Compound	System	Theory	Heat of solution of tin on the silicon sublattice [eV]	E_sol(Sn_Si) at the solubility limit [eV]	ΔV per Sn-for-Si substitution [Å^3]	Sn–vacancy binding energy for Sn on the Si site [eV]
C54-TiSi2	dilute-limit Sn incorporation	DFT-r2SCAN	1.41	1.41	10.4	0.74